[GW (G0W0 from PBE)] KNaSbNbO6 [F-43m], +3% biaxial strain in the (110) plane: computed minimum direct band gap = 3.215 eV
[GW (G0W0 from PBE)] aurous iodide [P42/ncm]: computed minimum direct band gap = 2.545 eV
[DFT (PBE)] AuZn2Ga2 [Ccc2], -1.5% biaxial strain in the (010) plane: lattice parameter a = 5.075 Å, b = 12.28 Å, unit-cell edge length c = 5.737 Å, mass density = 8.678 g/cm^3, average nearest-neighbour interatomic distance = 2.644 Å, min. Zn–1NN distance = 2.631 Å
[DFT (PBEsol)] rutile (titanium(IV) oxide), +2% uniaxial strain along [001]: wavenumber of the lowest-lying optical phonon at the Brillouin zone centre (negative if imaginary) = -72.74 cm⁻¹, mean high-frequency relative permittivity = 8.101, long-wavelength index of refraction (isotropic average) = 2.846 [lab value: unstrained TiO2 (rutile, P42/mnm): electronic permittivity = 7.33 (low temperature), refractive index = 2.75 (visible light)]